Simulation summary

formula; symmetry; functional; result
La2SiO5; P21/c; r²SCAN; "hole mass (along b) 1.6 m_e; hole mass (at 3° from the normal to the ab plane) 2.8 m_e; hole mass (at 3° from a) 7.5 m_e"
Na3U3TaN8; No. 166; r²SCAN; "hole mass (in the ab plane) 42 m_e; hole mass (along c) 30 m_e"
K2CuBr4; No. 123; r²SCAN+rVV10; hole mass (in the ab plane) 1.6 m_e
Al2SnBr8; No. 12; r²SCAN+rVV10; "hole mass (at 2° from the normal to the bc plane) 1.3 m_e; hole mass (along b) 5.4 m_e; hole mass (at 2° from c) 12 m_e"
C8H4O4Sn; No. 5; r²SCAN+rVV10; "hole mass (along b) 3.0 m_e; hole mass (along a) 6.1 m_e"
Ca8P5H; No. 82; r²SCAN; "hole mass (in the ab plane) 0.91 m_e; hole mass (along c) 1.2 m_e"
C15H9NO3; No. 4; r²SCAN+rVV10; "hole mass (along b) 14 m_e; hole mass (at 2° from a) 16 m_e"
ordered BiOI0.75Cl0.25; No. 38; r²SCAN+rVV10; "hole mass (along b) 0.45 m_e; hole mass (along a) 0.73 m_e"
LaTiO2N; No. 1; r²SCAN; "hole mass (at 18° from b) 0.43 m_e; hole mass (at 18° from the normal to the bc plane) 0.54 m_e"
LiSr2CeSe4; No. 10; r²SCAN+rVV10; hole mass (along b) 37 m_e
Na3Sc2RhO6; No. 12; r²SCAN; "hole mass (along b) 4.6 m_e; hole mass (along a) 4.6 m_e; hole mass (normal to the ab plane) 5.7 m_e"
K2PdTeS; Imm2; r²SCAN+rVV10; "hole mass (along a) 0.66 m_e; hole mass (along c) 1.6 m_e; hole mass (along b) 16 m_e"
Rb3DyHo2O6; No. 12; r²SCAN; "hole mass (along a) 1.9 m_e; hole mass (along b) 2.0 m_e; hole mass (normal to the ab plane) 3.5 m_e"
anhydrous carnotite (KUVO6); -; r²SCAN; "hole mass (at 2° from a) 3.6 m_e; hole mass (along b) 4.7 m_e; hole mass (at 2° from the normal to the ab plane) 15 m_e"
Sr2SiSe4; No. 40; r²SCAN+rVV10; "hole mass (along a) 1.1 m_e; hole mass (along b) 1.3 m_e; hole mass (along c) 2.3 m_e"
RbAgCuBr6; Cm; r²SCAN+rVV10; "hole mass (at 3° from the normal to the ab plane) 0.19 m_e; hole mass (at 3° from a) 3.8 m_e"
AlSCl; No. 29; r²SCAN+rVV10; "hole mass (along a) 2.7 m_e; hole mass (along c) 3.8 m_e; hole mass (along b) 6.2 m_e"
BaCaPuO6; No. 163; r²SCAN; "hole mass (in the ab plane) 35 m_e; hole mass (along c) 3.1 m_e"
RaY2CoO5; No. 71; r²SCAN+U; "hole mass (along a) 2.3 m_e; hole mass (along c) 11 m_e; hole mass (along b) 20 m_e"
La3CuO6; Cmc21; r²SCAN; "hole mass (along c) 1.7 m_e; hole mass (along b) 28 m_e; hole mass (along a) 37 m_e"
Na3IrO4; No. 65; r²SCAN; "hole mass (along b) 2.3 m_e; hole mass (along c) 2.9 m_e; hole mass (along a) 3.9 m_e"
CuNpSe2; No. 14; r²SCAN; "hole mass (along [10−1]) 0.79 m_e; hole mass (along b) 2.3 m_e; hole mass (at 3° from [101]) 3.7 m_e"
Li3Y2PuTe6; No. 12; r²SCAN+rVV10; "hole mass (along a) 0.45 m_e; hole mass (along b) 1.4 m_e; hole mass (normal to the ab plane) 2.8 m_e"
La2SiAt2; No. 164; r²SCAN+rVV10; "hole mass (in the ab plane) 0.78 m_e; hole mass (along c) 10 m_e"